DFT results

According to PBEsol, GaMo<sub>2</sub>C MAX phase (+2.4% biaxial strain in the (0001) plane, other dimensions held) (remark: doubtful) has an energy relative to the unstrained cell of 17.16 meV/atom.
At the PET-OMat-S (machine-learned potential) level, 6H-silicon carbide (+1.5% uniaxial strain along [0001]) shows an energy relative to the unstrained cell of 3.618 meV/atom and a uniaxial stress, positive in tension of 7.417 GPa.